Computed values

Compound	Symmetry	Functional	Result
MnPd₄Au₄	I4/mmm, tetragonal	r²SCAN	plasma frequency ω_p 5.97 eV; Fermi velocity v_F (rms) 8.07 ×10⁵ m/s; ρλ 11.7 ×10⁻¹⁶ Ω m²; smallest principal plasma frequency 5.60 eV; plasma frequency along the direction where it is highest 6.15 eV; product of resistivity and electron mean free path along the most favourable axis 11.2 ×10⁻¹⁶ Ω m²
CuZrTiS4	Imma	r²SCAN	plasma frequency ω_p 2.26 eV; Fermi velocity v_F (rms) 2.89 ×10⁵ m/s; ρλ 29.6 ×10⁻¹⁶ Ω m²; smallest principal plasma frequency 2.04 eV; plasma frequency along the direction where it is highest 2.39 eV; product of resistivity and electron mean free path along the most favourable axis 25.8 ×10⁻¹⁶ Ω m²
Ba₃Sc(CO₃)F₇	Cmcm, orthorhombic	r²SCAN	incompressibility 64 GPa
Rb4RhO5	I4	r²SCAN	volume per atom 19.8 Å^3/atom
AmGeO	R3̄m, rhombohedral	r²SCAN	hole effective mass m_h* in the (001) plane 0.73 mₑ; m_h* along c 9.2 mₑ
Sc₆Ga₂Al	Immm, orthorhombic	r²SCAN	CIELAB lightness L* 78; a* coordinate in CIELAB color space 1; CIELAB b* 5; CIELAB chroma C* 5
Hf₄C₂BiS	P6̄m2, hexagonal	r²SCAN	E_form -1.07 eV per atom
C₁₅H₉N	Fdd2, orthorhombic	HSE06	calculated lowest direct bandgap 3.41 eV; calculated E_gap with SO coupling 2.95 eV